Calculated properties

Compound & Symmetry & Case & Theory & Remark & Result & measured \\
\hline
tetragonal Y₁₀Tl₄C₃ & I4/mmm, #139 & - & r2SCAN & - & calculated density 6.88 g/cm³; energy relative to competing phases 49 meV atom⁻¹; cohesive energy per atom 4.83 eV atom⁻¹; Fermi-level density of states 0.37 per eV per atom & - \\
tetragonal Hf₂MoPd & P4/mmm, #123 & - & r2SCAN & - & calculated energy gap 0.00 eV & - \\
antiperovskite La₃AlN & Pm-3m, #221 & - & PBEsol & - & calculated energy gap 0.00 eV & - \\
UTcIr2 & P4/mmm & - & r2SCAN & - & E_f -0.58 eV atom⁻¹ & - \\
rhombohedral TlAsSe₃ & R3m, #160 & - & r2SCAN+rVV10 & - & E_f -0.12 eV atom⁻¹ & - \\
monoclinic NiSn₇Ge₁₆O₄₈ & C2, #5 & - & HSEsol & - & E_f -1.65 eV atom⁻¹ & - \\
Ca2SiO4 & Imma & - & r2SCAN+rVV10 & - & calculated density 3.31 g/cm³; energy relative to competing phases 127 meV atom⁻¹; cohesive energy per atom 6.19 eV atom⁻¹ & Ca2SiO4 (orthorhombic): density = 2.97 g/cm³ (second of two orthorhombic forms listed) \\
tetragonal BaAg₃Si & P4/nmm, #129 & (201) face & r2SCAN & on (201), next to Ag, Ba and Si & activation barrier Ea for N₂(ads) dissociation calculated with the r2SCAN functional 2.10 eV; r2SCAN dissociative adsorption energy of N₂ (adjacent fragments) -0.29 eV; N₂ dissociation TS energy (r2SCAN) 1.920 eV & - \\